TASK predicts that InNbO3 in P4mm (remark: doubtful: the result may owe much to the strain of another method's geometry) has a calculated E_gap of 1.82 eV.
DFT (PBEsol) gives Ni5Sn in R32, rhombohedral a min. optical phonon freq. at Γ (imag. as negative) of 116.0 1/cm.
HSE06 hybrid DFT gives BaMgAsBr in P4/nmm, tetragonal (-1% (110) biaxial strain) a volume of 29.0 A^3/atom.
r2SCAN meta-GGA predicts that ordered In0.25Ga0.75Y in P4/mmm, tetragonal has an electrical resistivity at 300 K of 27.7 micro-ohm cm.
DFT-LDA gives AuSn2In in P4/mmm (remark: without LO-TO splitting) a highest optical phonon frequency at Γ of 131 1/cm.
CAM-B3LYP predicts that Na2Mg2SbAs in P4mm (1 + 1 superlattice) has a volume of 24.6 A^3/atom.
vdW-DF-cx gives fluorine in R-3m, rhombohedral a calculated E_g (direct) of 2.265 eV.
HISS gives ordered Ti3In0.5Ga0.5N in Fm-3m, cubic (remark: doubtful: the cell and its end members may not have kept one structure) a mixing enthalpy with respect to Pm-3m Ti3InN and Pm-3m Ti3GaN of 9.007 meV/atom.
vdW-DF-cx gives ScAlSi in I4_1md, tetragonal a ΔH_f of -0.45 eV per atom.
DFT (PBEsol) gives Ruddlesden-Popper Ba2SnO4 in I4/mmm (+1.6% biaxial strain in the (001) plane, other dimensions held) a static relative permittivity of 23.6.
MACE-MPA-0 (machine-learned potential) gives NaLiCdO2 in C2/m, monoclinic (+0.75% (001) biaxial strain) a volume of 14.0 A^3/atom.
r2SCAN meta-GGA predicts that AgNaCdSiS4 in I-4, tetragonal has a direction-averaged hole mass m_h (harmonic mean) of 1.264 m0.